Formula, Case, Theory, Remark, Bader atomic charge Q of the attacked silicon centre [e], Partial charge (Bader) on the leaving N [e], Bader effective charge of the Br atom originating from the molecule [e], q_Bader(transferred H) [e]
amorphous Hf2Si2O5N2, "reaction Si-N + HBr → Si-Br + H-N of one molecule with one Si-N bond, at one 1.78 Å bond picked for a low transition state, with the attacked Si bonded to 2 O and 2 N, and the leaving N to 1 Si and 3 Hf at angles of 98°, 112° and 136° to the bond, in the product", r²SCAN+rVV10, a learned potential made the glass; other bonds change too, 3.09, -1.62, -0.67, 0.37